Compound; Symmetry; Theory; Result
rubidium magnesium rhodium iodide RbMgRhI₆; Imma; HSE06 hybrid DFT; theoretical lowest direct bandgap 1.30 eV
cesium niobium fluoride CsNbF₆; Cmcm; GGA-PBE; net magnetic moment μ 0.00 μB/atom
cesium rubidium bismuth chloride Cs₂RbBiCl₆; Fm3̄m; r2SCAN+rVV10; "mass density 3.43 g/cm^3; energy above the lowest-energy combination of other phases 49 meV/atom; cohesive energy (E_coh) 3.19 eV atom⁻¹"
Co-Rh-Pt compound Co₂RhPt₂; P4/m; r2SCAN meta-GGA; theoretical energy band gap 0.00 eV
Fe5O8; F-43m; r2SCAN meta-GGA; formation energy from the elements -1.46 eV atom⁻¹
CaAuSb; P63mc; GGA-PBE; net magnetic moment μ 0.00 μB/atom
lacunar spinel GaMo₄S₈; F4̄3m; GGA-PBEsol; "mass density 5.22 g/cm^3; total DOS at the Fermi energy 0.78 per eV per atom"
α-Mg₂C₃; -; HSE06 hybrid DFT; theoretical lowest direct bandgap 3.52 eV